{"formula": "wurtzite AlN containing 8.33 at.% scandium relative to total cations", "case": "stress-free, one quasi-random Al44Sc4N48 cell", "xc": "GGA-PBEsol", "static relative permittivity ε_r normal to c at constant strain": 8.70, "κ_33 (static, fixed strain)": 10.67}
{"formula": "OH-terminated amorphous InGaZnO4 (6.9 OH nm⁻²)", "case": "F atom (bonded to C; one of 6 alike) of intact adsorbed hexafluoroacetylacetone (enol), coverage 0.86 per nm²", "xc": "r2SCAN ΔSCF on r2SCAN+rVV10 geometries", "remark": "its lab check passed, but had no case like this; one small patch, and a learned potential made the glass; the surface is metastable, as it has a lower form; at best metastable, as a reacted form is lower; a bond of the surface opens", "F 1s core ionization energy (relative to the vacuum level of the surface with no adsorbate, calibrated using one experimental peak) [eV]": 693.14}